Computed values

r2SCAN predicts that tetragonal calcium magnesium tungsten oxide (CaMgW2O8) in I-4 (remark: doubtful: the cell and its end members may not have kept one structure) has an energy of mixing from CaWO4 and MgWO4 in the I41/a structure of 21.67 meV/atom.